Calculated properties

compound, space group, method, assured hole DOS mass mdh calculated with the HSE06 hybrid functional [m_0]
BaAs2P, "C2/m, No. 12", DFT-HSE06, 1.05